crystal	symmetry	case	functional	remark	surface energy [J/m2]
AgSe(110)	F-43m, cubic	6.2 Å thick	PET-MAD-S 1.6 (machine-learned potential)	-	0.3
rock-salt cadmium selenide(110)	-	4.0 Å thick	DFT-PBEsol	-	0.4
IGZO(11-20)	R3m, rhombohedral	6.6 Å thick	TPSS	doubtful: it includes the strain energy of another functional's geometry	1.0
ilmenite magnesium titanate(0001)	-	13.9 Å thick	BLYP	doubtful: it includes the strain energy of another functional's geometry	1.0
HfZrN	Pmn21	(100) surface, 6.5 Å film	PET-OMAD-S (machine-learned potential)	-	2.3
SnSiO4	Pc	(010) surface, 5.3 Å film	DFT-PBEsol	-	0.6
GeSiO4	Cmmm	(100) surface, 12.1 Å film	DFT-r2SCAN	-	1.4
Ni2AuBi	Fm-3m	(110) surface, 8.9 Å film	WC	doubtful: it includes the strain energy of another functional's geometry	0.8
rock-salt zinc oxide(110)	Fm-3m, cubic	9.2 Å thick	DFT-PBEsol	doubtful: it includes the strain energy of another functional's geometry	1.6
CoCuAl2(010)	Cmmm, orthorhombic	5.6 Å thick	MACE-MPA-0 (machine-learned potential)	-	1.7
zirconium disulfide(100)	Pca2_1, orthorhombic	12.8 Å thick	MACE-MPA-0+D3(BJ) (machine-learned potential)	-	1.3
FeNiB2(010)	Amm2, orthorhombic	5.7 Å thick	DFT-PBEsol	-	3.3
TiMo(100)	Cmmm, orthorhombic	9.4 Å thick	DFT-PBEsol	-	2.7
LaPd2Ge2(100)	I4/mmm, tetragonal	6.5 Å thick	PET-OMat-S (machine-learned potential)	-	1.0
CuIn4(110)	Ccce, orthorhombic	11.0 Å thick	PET-OMAD-S (machine-learned potential)	-	0.6
AuCuAl4(110)	Cmme, orthorhombic	8.8 Å thick	DFT-r2SCAN	doubtful: it includes the strain energy of another functional's geometry	0.9
SrCd2P2(0001)	P-3m1, trigonal	14.6 Å thick	SevenNet-l3i5+D3(BJ) (machine-learned potential)	-	0.7
β-potassium bismuth sulfide(10-10)	-	6.0 Å thick	PET-OMat-S (machine-learned potential)	-	0.6
MoMn	Cmmm	(010) surface, 8.5 Å film	DFT-PBEsol	-	2.9
Ti2PtPdSi2(100)	Pmn2_1, orthorhombic	7.6 Å thick	DFT-r2SCAN	-	2.4
VMoN2(10-10)	P6_3/mmc, hexagonal	7.3 Å thick	DFT (LDA)	doubtful: it includes the strain energy of another functional's geometry	3.1
SrCaZn4P4(010)	C2/m, monoclinic	4.0 Å thick	DFT-PBEsol	-	0.8
CoCu	P-6m2	(11-20) surface, 7.5 Å film	PET-OMat-S (machine-learned potential)	-	2.0
tantalum phosphide(11-20)	P-6m2, hexagonal	16.4 Å thick	RPBE	doubtful: it includes the strain energy of another functional's geometry	2.4